Compound & Symmetry & Case & Functional & Average outward breathing displacement of the defect's nearest neighbours [Å] & Maximum change in position of a host atom [Å] \\
\hline
galena (PbS) & - & neutral lead vacancy, 32-atom cell & r²SCAN & 0.063 & 0.080 \\
W3MoN4 & P3m1 & neutral molybdenum vacancy, 32-atom cell & GGA-PBE & 0.059 & 0.235 \\